Computed values

## MoSSe (P-6m2)
rev-vdW-DF2 results
lattice parameter along the a axis: 3.232 Å
c: 12.68 Å
density: 5.992 g/cc
average nearest-neighbor distance ⟨d_NN⟩: 2.475 Å
shortest bond length from Se to its first coordination sphere: 2.526 Å
distance from selenium to the furthest atom in its first coordination sphere: 2.526 Å

## PdRu (P4/mmm)
DFT-r2SCAN results
lattice parameter along the a axis: 2.688 Å
c: 3.933 Å
density: 12.13 g/cc
average nearest-neighbor distance ⟨d_NN⟩: 2.688 Å
min. NN distance for Ru: 2.688 Å

## Y5Ni2Bi (I4/mcm)
DFT-PBE results
lattice parameter along the a axis: 7.708 Å
c: 13.54 Å

## BiSbSe3 (Cm)
PBE+D3(BJ) results
lattice parameter along the a axis: 14.61 Å
unit-cell parameter b: 4.003 Å
c: 9.167 Å
density: 7.050 g/cc
average nearest-neighbor distance ⟨d_NN⟩: 2.721 Å
interaxial angle β in the conventional cell: 93.88 degrees